SiO2(101) surface (α-cristobalite) bearing 4.9 OH/nm² as single silanols, reaction O-Mo(NtBu)2(NMe2)* + H2O → O-Mo(NtBu)2(OH)* + HNMe2 (co-reactant's ligand exchange; following O-H* + Mo(NtBu)2(NMe2)2 → O-Mo(NtBu)2(NMe2)* + HNMe2; the grafted Mo is bonded to one O of the surface), surface cell area 1.63 nm² by r2SCAN+rVV10 (remark: not checked against measurements) -> adsorption energy before reaction (negative if bound) -0.75 eV, reaction energy (from the separated reactants to the separated products) 0.03 eV, reaction energy (from the separated reactants to the separated products, at the best site found) -0.03 eV, reaction energy (from the separated reactants to the adsorbed products, before desorption) -0.82 eV, desorption energy of the gaseous product 0.85 eV
otherwise H-terminated Si(001)-(2×1) with nonrebonded SB steps, reaction SiH2Cl2(g) → SiHCl2* + H* (dissociative adsorption) at two neighbouring atoms of a step's edge (bare Si and bare Si), surface cell area 4.73 nm² by rev-vdW-DF2//r2SCAN+rVV10 (remark: not checked against measurements) -> adsorption energy before reaction (negative if bound) -0.36 eV, reaction energy (from the separated reactants to the product) -2.40 eV